Simulation summary

## amorphous phase of InGaZnO4, reaction In-O + NH3 → In-NH2 + H-O of one molecule with one In-O bond, typical-bond average, N = 3
rev-vdW-DF2 on r2SCAN+rVV10 geometries results
remark: the same calculation in r2SCAN+rVV10 missed its lab check on reaction energies; a learned potential made the glass; the search is unsure in glasses with a metal; at some sites the attacked bond doesn't fully break
overall reaction energy from the free gas molecule and guest-free glass to the product (negative if downhill): 1.76 eV

## clean zb ZnS(110) slab, etch step CCl4(g) → CCl3 (near the surface, with no covalent bond to it) + Cl (on 1 Zn), where the CCl3 is held as a cation (CCl4 breaking its C-Cl bond), 1.22 nm² slab cell
r2SCAN+rVV10 results
remark: not checked against measurements
E_ads before reaction (negative = bound): -0.52 eV
energy of the product relative to the separated reactants: 0.41 eV

## HI* on Rh(111) bearing 2.5 pre-adsorbed N,N′-dimethylacetamidinate (Me-amd) ligands per nm², 1.57 nm² cell, Me-amd: N,N'-dimethylacetamidinate
rev-vdW-DF2 results
remark: this method missed its lab check on clean surfaces; an adsorbed state may be short-lived; the clean surface's cell may differ in width
coverage-induced change in adsorption energy from the clean surface (positive if weaker): 0.00 eV

## Sn on Si's site near the interface of pseudomorphic Si0.75Ge0.25 on Si(001), 2.1 Å into the Si0.75Ge0.25 from interface 1, at a site bonded to 4 Si
HISS results
remark: one site in one model; shallow levels aren't counted
charge state with the lowest formation energy at every Fermi level in the Si0.75Ge0.25 gap: 0.00 e

## reaction AlH3(N(CH3)3)* → AlH2(N(CH3)3)* + H* on Al-terminated RuAl(100) precovered with 3.1 (Cp) per nm², slab cell with a surface area of 1.61 nm²
r2SCAN+rVV10//rev-vdW-DF2 results
remark: the same calculation in rev-vdW-DF2 missed its lab check on clean surfaces' barriers; the clean surface's cell may differ in width
change in apparent activation energy relative to the clean surface, both measured from the gas phase: 1.27 eV

## wurtzite Al0.86B0.14N(0001) capacitor with W-terminated WN(0001) electrodes under short-circuit boundary conditions, 8 cation monolayers (ML), ordered zigzag-chain arrangement of the rarer cation, NiAs-type WN lattice-matched to the film by strain, one domain
r2SCAN+rVV10 results
remark: not checked against measurements
mean cation–anion relative polar displacement along the plane normal in the bulk: 0.56 angstrom

## Mg-doped GaAlAs2 (P-4m2, 1.4×10²¹ cm⁻³, 12.5% of Al sites substituted), non-SOC calculation, ordered alloy host at its undoped r2SCAN lattice constants, periodic neutral impurity array
r2SCAN results
remark: the same calculation in HSE06 missed its lab check
absorption-edge blueshift: 0.300 eV
optical m* for p-type carriers: 0.550 m₀
intraband plasma frequency: 1.85 eV

## a-In–Ga–Zn–O with cation ratio In:Ga:Zn = 10:1:1, In atom (bonded to 5 O; 3.28 Å from the defect) at interstitial H (charge -1; as H on metal; nearest metals In at 1.8 Å, Zn at 2.7 Å, In at 2.9 Å, In at 3.3 Å and Ga at 3.3 Å)
LAK on r2SCAN geometries results
remark: such values missed their lab check, which had only other elements; a learned potential made the glass; the structure isn't a minimum in HSE06; usually not the lowest form at this charge
¹¹⁵In quadrupolar coupling constant C_Q: 172 MHz

## non-crystalline Ga-Zn oxide of metal composition Ga:Zn = 5:1, O atom (of a hydroxyl; neighbours Ga at 1.86 Å (which has 4 O), Ga at 2.04 Å (5 O); H at 1.007 Å; 1.01 Å from the defect) at interstitial H (charge +1; as a hydroxyl; nearest metals Ga at 2.3 Å, Ga at 2.5 Å, Zn at 2.6 Å, Ga at 2.6 Å and Zn at 3.1 Å)
r2SCAN with half a core hole results
remark: such values missed their lab check; a learned potential made the glass
O K-edge onset energy relative to that of the same atom in the defect-free cell: 1.79 eV
O K-edge absorption centroid shift relative to the same atom without the defect: 1.66 eV

## Mo(acac)3* → Mo(CH3C(O)CC(CH3)O)(acac)2* + H* step on molybdenum (110) bearing 24.0 adsorbed B atoms per nm², 1.75 nm² cell, acac: acetylacetonate
RPBE//rev-vdW-DF2 results
remark: the search may have missed a lower arrangement of the layer; the clean surface was searched harder than the layer; it binds differently on the clean surface
change in apparent activation energy relative to the clean surface, both measured from the gas phase: 2.79 eV

## ZrO2(-111) (monoclinic, hydroxylated, 2.3 terminal OH + 2.3 bridging OH + 2.3 H2O per nm²), Zn atom (in C2H5Zn; bonded to C, and to 3 O of the surface) of the adsorbed product of the step O-H* + ZnEt2 → O-ZnEt* + C2H6, coverage = 0.75/nm2
r2SCAN ΔSCF on r2SCAN+rVV10 geometries results
remark: its lab check passed, but had no case like this; its calibration, in a metal, may not carry over; the product may have lower forms
Zn 2p3/2 core-level binding energy (CLBE, from the surface's pre-adsorption vacuum level, aligned to one measured peak): 1026.14 eV

## clean Re(0001) single-crystal surface, ordered monolayer of the thiol C6H6S (R-SH → RS* + ½ H2, R = phenyl), grafting density 3.81 molecules/nm², 2 per simulation cell
BEEF-vdW on rev-vdW-DF2 geometries results
remark: this kind of calculation missed its lab check; such changes were mostly too negative; a ring has leant over, and binds through its carbons
work function change upon coating: -1.51 eV

## tetragonal STO, molybdenum replacing titanium (MoTi), charge 0, spin 1, about C4h symmetry, nucleus: O with 2 Ti at 1.92 to 1.98 Å and 3 Sr at 2.75 to 2.77 Å, 4.37 Å from the atom with the most spin, mean of 8 alike
r2SCAN on HSE06 geometries results
remark: some of the distortion may be the host's own; in a test radical the isotropic part was over 25% off the all-electron value
¹⁷O isotropic hyperfine coupling constant: -0.13 MHz
A_dip(¹⁷O) (A∥ = A_iso + 2A_dip): -0.17 MHz

## α-quartz SiO2(0001) with 9.7 geminal silanols per nm², after adding 5.6 HF per nm², one impact of a neutral 50 eV Ar atom, normal impact, aimed 0.1 Å from the top Si atom, perpendicular distances of the path 0.63 Å to O 3.1 Å above the top and 0.63 Å to H 2.6 Å above the top, slab temperature 0 K, depth zero at the host's highest atom, positive into the slab, negative above
r2SCAN molecular dynamics results
remark: the total energy wasn't well conserved; one trajectory, not a mean
projectile kinetic energy at 25.7 fs: 16.78 eV
projectile kinetic energy at 33.1 fs: 14.39 eV
projectile kinetic energy at 48.7 fs: 11.58 eV
projectile kinetic energy at 99 fs: 0.41 eV
projectile kinetic energy at 202.9 fs: 1.71 eV
projectile kinetic energy at 243.6 fs: 1.84 eV

## a-In–Ga–Zn–O with cation ratio In:Ga:Zn = 3:1:1, O atom (bonded to 1 In, 2 Ga and 1 Zn; 2.67 Å from the defect) at an O vacancy with one H 2.9 Å away (charge -1; as H on metal; the missing O was bonded to 2 In, 1 Ga and 1 Zn; the metals nearest to the vacant site are Ga at 1.4 Å, In at 2.0 Å, In at 2.2 Å, Zn at 2.4 Å and Ga at 3.2 Å)
LAK on r2SCAN geometries results
remark: such values missed their lab check; a learned potential made the glass; the structure isn't a minimum in HSE06; it may ionize in a larger cell; metals trap two of the electrons, and in HSE06 such forms are almost never as stable as charge +1; the sign means little, as η is near 1
C_Q(¹⁷O): -2.80 MHz

## uncovered (111) face of gold, band of the rock of CH3 bonded to N (mixed with the antisymmetric N-C stretch of CH3 bonded to N; the 4th highest in wavenumber of 4 such; one mode per cell) at the reacting site after the step SiMe3(NMe2) → SiMe3* + NMe2*, 1.2 nm² per periodic cell
rev-vdW-DF2 results
remark: not checked against measurements; the real surface's full reconstruction is left out; the product may have lower forms
infrared band strength per cell for out-of-plane polarisation: 0.0 km/mol

## PtAl2 (Fm-3m), fluorite-type structure, in compression along [100], other stresses relaxed
r2SCAN results
length of the most stretched Al–Al bond at 0% compressive strain: 2.949 angstrom
length of the most stretched Al–Al bond at 0.8% compressive strain: 2.959 angstrom
length of the most stretched Al–Al bond at 2% compressive strain: 2.972 angstrom
length of the most stretched Al–Al bond at 4% compressive strain: 2.995 angstrom
length of the most stretched Al–Al bond at 6% compressive strain: 3.017 angstrom
length of the most stretched Al–Al bond at 8% compressive strain: 3.038 angstrom

## reaction O2* → 2 O* on Si-terminated Mo3Si(110) precovered with 17.0 O per nm², slab cell with a surface area of 1.35 nm²
RPBE//rev-vdW-DF2 results
remark: the layer has a lower arrangement that the search missed; the surface itself rearranges; counts from the reactant's rearranged layer; the search may have missed a lower arrangement of the layer; may include a further rebuilding of the surface; any barrier to entering the layer is left out
saddle-point energy with respect to the gaseous reactant: -1.88 eV

## theta-aluminum oxide, gallium replacing aluminum neighboring magnesium replacing aluminum (GaAl–MgAl), charge +1, spin 1, on the Al site with 4 O at a mean 1.77 Å and the Al site with 6 O at a mean 1.93 Å, about C1 symmetry, nucleus: O with 3 Al at 1.77 to 1.87 Å, 2.63 Å from the atom with the most spin
HSE06 results
l = 1 component of the spin population in the atom's PAW sphere: 0.051 electrons

## am-Ta2O5 with a surface OH concentration of 4.7 per nm², surface Ta atom (bonded to 5 O, and to N of the adsorbate; 3.7 Å below the adsorbate-free surface's top heavy atom) beside intact adsorbed SiMe3(NMe2), coverage = 0.79/nm2
r2SCAN ΔSCF on r2SCAN+rVV10 geometries results
remark: its lab check passed, but had no case like this; one small patch, and a learned potential made the glass; the surface is metastable, as it has a lower form; its calibration, in a metal, may not carry over; at best metastable, as a reacted form is lower; less sure for a transition metal in a compound
Ta 4f7/2 core-level binding energy (CLBE, from the surface's pre-adsorption vacuum level, aligned to one measured peak): 30.80 eV

## substitutional Na on the W site in amorphous W36Si14N50, averaged over sites
RPBE on r2SCAN geometries results
remark: not checked against measurements; a learned potential made the glass; only 2 sites gave a value; sites were chosen for an easy hop of the host's atom
E_m into a neighbouring V_W: 0.81 eV

## 3C-gallium(III) phosphide, nitrogen replacing phosphorus neighboring a hydrogen interstitial defect (N_P–H_i), charge 0, spin 1/2, about C3v symmetry, nucleus: Ga with 4 P at 2.35 to 2.36 Å, 3.7 Å from the atom with the most spin, mean of 3 alike
r2SCAN on HSE06 geometries results
remark: the isotropic part lacks core polarization; in a test radical the isotropic part was over 25% off the all-electron value
isotropic hyperfine parameter a(⁶⁹Ga): 114 MHz
⁶⁹Ga anisotropic hyperfine parameter b (A∥ = a + 2b): 5.40 MHz

## slab of Si(110) whose top-layer atoms are each capped with one H, etch step (*Si)(*SiH)2SiI + HI(g) → (*SiH)2SiI2 + *SiH (HI breaking the Si-Si back bond), A_cell = 1.25 nm²
HSE06-D3(BJ)//r2SCAN+rVV10 results
remark: not checked against measurements
adsorption energy E_ads before reaction (negative = exothermic): -0.27 eV
energy change on forming the product from the separated reactants: -0.34 eV

## tantalum phosphide (I41md, tetragonal), isolated 1.14 nm thick (001) slab, asymmetric slab of 8 atomic layers, ordered Cl adlayer (9 atoms/nm²) on the Ta-terminated top surface, 300 K, transport along the higher-conductivity in-plane <100> direction
r2SCAN results
remark: not checked against measurements
ballistic-limit G/W: 6.73 G₀/nm
Sharvin conductance per unit area: 0.457 ×10¹⁵ S/m²
specific ballistic conductance (G/A) divided by its bulk value: 8.95
conductivity ratio σ/σ_bulk assuming equal, constant relaxation times: 7.53

## Ni2Al3 (P-3m1, trigonal), Cl bound to the Al vacancy, lowest in energy of the symmetry-distinct Al sites
r2SCAN+rVV10 on rescaled r2SCAN geometries results
remark: not checked against measurements; the lowest interstitial has a host atom off its site, which may take a high barrier to reach; in the undisturbed crystal it would dissolve less, bind to vacancies much more strongly and perhaps move faster; includes the vacancy's move to another kind of site
log₁₀ c_v for 50% Cl trapping at 100 °C (c_v in vacancies per host atom): -35.3
log₁₀ c_v for 50% Cl trapping at 400 °C (c_v in vacancies per host atom): -19.7
log₁₀ c_v for 50% Cl trapping at 800 °C (c_v in vacancies per host atom): -12.5

## gaseous Zr(SiH3)(NMe2)3, name: tris(dimethylamido)(silyl)zirconium
ωB97X-D3(BJ) results
Zr–Si interatomic distance: 2.742 angstrom
zirconium–nitrogen distance (centre to ligand): 2.021 angstrom
nitrogen–zirconium–nitrogen angle: 114 °
N–Zr–Si angle: 105 °

## bare Ta(100), recoil ejection of Ta from the surface, kick along the outward normal to the Ta atom, which has 9 Ta-Ta bonds to the surface and is outermost, 0.87 nm² cell at 0 K
r2SCAN+rVV10 on r2SCAN geometries results
remark: the same calculation in r2SCAN missed its lab check on differences between elements' cohesive energies
unrelaxed removal energy of neutral Ta (all atoms fixed): 9.34 eV

## C2H6* dissociation to 2 CH3* on the Si termination of Mo5Si3(110)
r2SCAN+rVV10//rev-vdW-DF2 results
remark: the same calculation in rev-vdW-DF2 missed its lab check
activation energy from the adsorbed reactant: 2.53 eV
saddle-point energy with respect to the gaseous reactant: 2.27 eV

## cation–anion codoped Pca2₁ ZrO2 (V on 6.25% of cation sites, N on 3.12% of anion sites), σ = 0, Zr30V2O62N2 SQS (one configuration), homogeneous P reversal through Pbcm, O anions traversing the metal planes
r2SCAN+rVV10 results
mean anion travel with respect to the cation sublattice: 0.744 angstrom
effective anion charge averaged over the switching path: -2.04 e

## pseudomorphic Si0.5Ge0.5 on Si(001), Si atom (bonded to 1 H at 1.64 Å, 3 Si at 2.33 to 2.34 Å and 1 Ge at 2.56 Å; bonded to the added H; 0.4 Å into the Si0.5Ge0.5 from the interface) at interstitial H (charge -1; 0.5 Å into the Si from the interface) in a stack
HSE06 results
remark: one small model of the interface
ground-state IAO charge of Si: 0.09 e

## TiN(111)/orthorhombic Hf0.5Zr0.5O2/TiN(111) stack with 5.6 additional O atoms per nm², Hf atom (bonded to 6 O at 2.01 to 2.31 Å and 1 F at 2.08 Å; bonded to the added F; 2.7 Å into the orthorhombic Hf0.5Zr0.5O2 from the electrode's outer plane that the polarization points towards) at F on O's site (3.8 Å into the orthorhombic Hf0.5Zr0.5O2 from the electrode's outer plane that the polarization points towards) in a stack
r2SCAN results
remark: one small model of the interface; the oxide has a head-to-head domain wall
topological (Bader) charge of Hf in the ground state: 2.65 e
electron gain Δn at the core-hole site (bands within ~1 eV of E_F): 0.81

## aqueous conversion of [Co(C6H6NO6)(H2O)2]⁻ (distorted octahedral, quartet, ligand bound by 1 amine N and 3 carboxyl O) to [Co(C6H6NO6)(H2O)]⁻ (trigonal bipyramidal, quartet, ligand bound by 1 amine N and 3 carboxyl O), balanced by liquid water; ligand, in any protonation state: nitrilotriacetate
r2SCAN-D4/SMD//B3LYP-D4 with no outer waters results
remark: not checked against measurements
standard Gibbs energy change (ΔG°, 25 °C): -6.5 kJ/mol